First-principles data

r2SCAN+D4 gives KHI₂ [I4/mcm, no. 140] a calculated band gap of 4.17 eV.
B1WC gives Mg2SeS [P-4m2] (1 + 1 superlattice) a calculated band gap of 3.77 eV.
Measurements on YTaO4 (phase not stated) find an optical gap of 5.0 eV (luminescence excitation spectrum). hybrid DFT (HSE06) predicts that YTaO₄ [P4/nbm, no. 125] has a calculated band gap of 5.93 eV.
HISS predicts that RuSn [P2₁3, no. 198] has a calculated band gap of 0.61 eV.
DD-RSH-CAM gives RbAsF₄ [C2, no. 5] a calculated band gap of 9.41 eV.
HISS gives Ti₃Nb₂AlRu₆ [C2/m, no. 12] a calculated band gap of 0.00 eV.
DFT (LDA) gives LiScSn₂O₆ [R3, no. 146] (on the lattice of LiAlSn2O6) a calculated band gap of 3.21 eV.
Experiment gives unstrained Sr3V2O8 (rhombohedral, R-3m) an optical gap of 3.85 eV (fundamental absorption boundary, optical absorption). hybrid DFT (HSE06) gives Sr₃V₂O₈ [R3̄m, no. 166] (-2.4% biaxial strain in the (0001) plane) a calculated band gap of 5.30 eV.
TASK predicts that TaNbV₂O₁₀ [Amm2, no. 38] has a calculated band gap of 2.17 eV.
optB86b-vdW gives BGaAl₃As₅ [Imm2, no. 44] a calculated band gap of 0.78 eV.
hybrid DFT (HSE06) gives Cu₆SnMoSe₄S₄ [Imm2, no. 44] a calculated band gap of 1.39 eV.
r2SCAN+SOC gives In₄AuCu [I422, no. 97] a calculated band gap of 0.00 eV.
DFT (PBEsol) gives SrZn₃Al₄ [P4/mmm, no. 123] a calculated band gap of 0.00 eV.
DFT (r2SCAN) gives In₃Ga₂N₄As [R3m, no. 160] (+0.75% uniaxial strain along [0001]) a calculated band gap of 0.00 eV.
hybrid DFT (HSE06) predicts that B₂CTe [I4̄2d, no. 122] has a calculated band gap of 0.93 eV.
hybrid DFT (HSE06) predicts that Mg₂V₂O₇ [P1̄, no. 2] (-3% biaxial strain in the (010) plane, other dimensions held) has a calculated band gap of 4.27 eV.
hybrid DFT (HSE06) predicts that BaSrBeAs₂ [Cmc2₁, no. 36] has a calculated band gap of 0.32 eV.
AM05 predicts that Sc₂MnAuC [P4/mmm, no. 123] (at 4 GPa) (remark: not the ground state) has a calculated band gap of 0.00 eV.
DFT (PBEsol) predicts that CaLaNi2Si4 [Amm2] (at 4 GPa) has a calculated band gap of 0.00 eV.
DFT (PBEsol) predicts that Ta₂WMoN₄ [Amm2, no. 38] has a calculated band gap of 0.00 eV.
hybrid DFT (HSE06) predicts that Hf₃VC₄ [Pmmm, no. 47] (on the lattice of Hf3TaC4) has a calculated band gap of 0.00 eV.
hybrid DFT (HSE06) predicts that SrTiF6 [R-3] has a calculated band gap of 7.14 eV.
hybrid DFT (HSE06) gives RuPt₂Au [P4/mmm, no. 123] a calculated band gap of 0.00 eV.
DFT (LDA) predicts that Mo₂CP [P6₃/mmc, no. 194] (on the lattice of V2CP) has a calculated band gap of 0.00 eV.
HSEsol predicts that ScBiSbInO₆ [R3, no. 146] has a calculated band gap of 3.82 eV.
DFT (PBEsol) gives Sr2PdPtGe6 [Amm2] a calculated band gap of 0.00 eV.
HSE12s gives AuCoP [F4̄3m, no. 216] a calculated band gap of 0.00 eV.
LDA+SOC gives HfSeS [P3̄m1, no. 164] (4 + 4 superlattice) a calculated band gap of 0.00 eV.
hybrid DFT (HSE06) predicts that Pb₆S₂Te₃Se [Cm, no. 8] (remark: doubtful: the cells may differ in a second way, such as a distortion that only some of them made, so their differences needn't come from the stated change) has a calculated band gap of 1.03 eV.
N12 predicts that PtPbF₆ [R3̄, no. 148] (on the lattice of PdPbF6) has a calculated band gap of 2.17 eV.
HSEsol predicts that NaRhSe2 [R3m] (on the lattice of AgRhSe2) has a calculated band gap of 1.64 eV.
DD-RSH-CAM predicts that MgZn₇S₂O₆ [P3m1, no. 156] has a calculated band gap of 3.96 eV.